First-principles data

- short-circuited WN(0001)/HfO2(001)/WN(0001) capacitor with a polar Pca2_1 film and N-terminated electrodes, MFM stack with abrupt interfaces, single-domain FE of 8 cation layers, NiAs-type WN strained to the FE lattice, P counted from nonpolar cubic fluorite: r2SCAN+rVV10 (remark: not checked against measurements) minimum principal strain of the electrode matched to the film (tensile positive) 6.4 %, first principal strain ε1 of the electrode lattice-matched to the film (tension positive) 6.7 %
- shorted parallel-plate capacitor made of (0001)-oriented WZ AlN and (111)-oriented, titanium-terminated TiC electrodes, thickness 8 cation planes, B1-TiC strained in plane to the ferroelectric, atomically sharp interfaces, monodomain: r2SCAN+rVV10 (remark: not checked against measurements) minimum principal strain of the electrode matched to the film (tensile positive) 1.5 %, first principal strain ε1 of the electrode lattice-matched to the film (tension positive) 1.5 %
- (001)-oriented SrRuO3/P4mm-PbTiO3/SrRuO3 heterostructure with RuO2-terminated electrodes under short-circuit boundary conditions, PbO-terminated film of 17 cation planes, cubic perovskite SrRuO3 electrodes coherently strained to the film, sharp interfaces, monodomain: r2SCAN+rVV10 (remark: not checked against measurements) minimum principal strain of the electrode matched to the film (tensile positive) -1.0 %, first principal strain ε1 of the electrode lattice-matched to the film (tension positive) -1.0 %
- shorted PbTiO3-based FeCAP (P4mm phase, (001) orientation) with Ag(001) electrodes, 17 cation planes thick, ending in TiO2, fcc Ag strained to fit the film, abrupt single-domain model: r2SCAN+rVV10 (remark: not checked against measurements) minimum principal strain of the electrode matched to the film (tensile positive) -5.0 %, first principal strain ε1 of the electrode lattice-matched to the film (tension positive) -5.0 %
- short-circuited metal-insulator-metal stack (metal: Cu(111), insulator: wurtzite GaN(0001)), idealized single-domain stack with sharp interfaces, film of 8 cation planes, its in-plane lattice imposed on cubic close-packed Cu: r2SCAN+rVV10 (remark: not checked against measurements) minimum principal strain of the electrode matched to the film (tensile positive) -3.7 %, first principal strain ε1 of the electrode lattice-matched to the film (tension positive) -3.7 %
- shorted MFM capacitor with a Pca21 ZrO2(001) ferroelectric layer and SrVO3(001) electrodes (SrO termination), 8 cation planes thick, cubic perovskite SrVO3 strained to fit the film, abrupt single-domain model, polarization counted from cubic fluorite: r2SCAN+rVV10 (remark: not checked against measurements) minimum principal strain of the electrode matched to the film (tensile positive) -6.3 %, first principal strain ε1 of the electrode lattice-matched to the film (tension positive) -2.5 %
- slab of hexagonal wurtzite AlN(0001) in contact on both sides with the (0001) surface of short-circuited ruthenium electrodes, 12 cation planes thick, hcp Ru strained to fit the film, abrupt single-domain model: r2SCAN+rVV10 (remark: not checked against measurements) minimum principal strain of the electrode matched to the film (tensile positive) -0.5 %, first principal strain ε1 of the electrode lattice-matched to the film (tension positive) -0.5 %
- FE ZrO2(111) (Pca2_1) between Si-terminated NiSi2(111) plates with no voltage across them, film thickness 6 cation planes, fluorite-structured NiSi2 strained in-plane to match the film, atomically sharp interfaces, single-domain state, P measured from cubic fluorite: r2SCAN+rVV10 (remark: not checked against measurements) minimum principal strain of the electrode matched to the film (tensile positive) -5.6 %, first principal strain ε1 of the electrode lattice-matched to the film (tension positive) -3.1 %
- short-circuited Rh(110)/Pca2_1-Hf0.5Zr0.5O2(001)/Rh(110) heterostructure, 8 cation layers thick, ordered alloy, fcc Rh strained to match the film, abrupt interfaces, single domain, polarization relative to cubic fluorite: r2SCAN+rVV10 (remark: not checked against measurements) minimum principal strain of the electrode matched to the film (tensile positive) -2.3 %, first principal strain ε1 of the electrode lattice-matched to the film (tension positive) -0.5 %
- a shorted capacitor of polar (Pca21) HfO2 (001) between Ti-ended TiN(111) electrodes, 6 cation planes thick, rock-salt TiN strained to fit the film, abrupt single-domain model, polarization counted from cubic fluorite: r2SCAN+rVV10 (remark: not checked against measurements) minimum principal strain of the electrode matched to the film (tensile positive) 0.7 %, first principal strain ε1 of the electrode lattice-matched to the film (tension positive) 1.0 %
- slab of hexagonal wurtzite Al0.67Sc0.33N(0001) in contact on both sides with the (0001) surface of short-circuited hafnium electrodes, 8 cation monolayers, zigzag-chain minority-cation order, hcp Hf epitaxially strained to the film, single-domain state: r2SCAN+rVV10 (remark: not checked against measurements) minimum principal strain of the electrode matched to the film (tensile positive) 2.2 %, first principal strain ε1 of the electrode lattice-matched to the film (tension positive) 2.7 %
- (001)-oriented SrVO3/P4mm-KNbO3/SrVO3 heterostructure with SrO-terminated electrodes under short-circuit boundary conditions, NbO2-terminated film of 17 cation planes, cubic perovskite SrVO3 electrodes coherently strained to the film, sharp interfaces, monodomain: r2SCAN+rVV10 (remark: not checked against measurements) minimum principal strain of the electrode matched to the film (tensile positive) 3.9 %, first principal strain ε1 of the electrode lattice-matched to the film (tension positive) 3.9 %
- short-circuited TiN(111)/Hf0.5Zr0.5O2(001)/TiN(111) capacitor with a polar Pca2_1 film and Ti-terminated electrodes, 6 cation layers, ordered alloy, rock-salt TiN strained to match the film, abrupt interfaces, single domain, polarization referenced to cubic fluorite: r2SCAN+rVV10 (remark: not checked against measurements) minimum principal strain of the electrode matched to the film (tensile positive) 1.2 %, first principal strain ε1 of the electrode lattice-matched to the film (tension positive) 1.4 %
- a shorted capacitor of tetragonal (P4mm) PbTiO3 (001) between Rh-ended RhAl(001) electrodes, 16 cation planes thick, ending in TiO2 below and PbO above, CsCl-type RhAl strained to fit the film, abrupt single-domain model: r2SCAN+rVV10 (remark: not checked against measurements) minimum principal strain of the electrode matched to the film (tensile positive) -7.8 %, first principal strain ε1 of the electrode lattice-matched to the film (tension positive) -7.8 %
- short-circuited Pt/o-Hf0.5Zr0.5O2/Pt heterostructure (polar Pca2_1 phase, all layers (111)-oriented), 4 cation layers thick, ordered alloy, fcc Pt strained to match the film, abrupt interfaces, single domain, polarization relative to cubic fluorite: r2SCAN+rVV10 (remark: not checked against measurements) minimum principal strain of the electrode matched to the film (tensile positive) -3.1 %, first principal strain ε1 of the electrode lattice-matched to the film (tension positive) -0.5 %
- (001)-oriented SrNbO3/P4mm-PbZr0.5Ti0.5O3/SrNbO3 heterostructure with NbO2-terminated electrodes under short-circuit boundary conditions, 17 cation planes thick, ending in PbO, ordered alloy, cubic perovskite SrNbO3 strained to fit the film, abrupt single-domain model: r2SCAN+rVV10 (remark: not checked against measurements) minimum principal strain of the electrode matched to the film (tensile positive) -0.9 %, first principal strain ε1 of the electrode lattice-matched to the film (tension positive) -0.9 %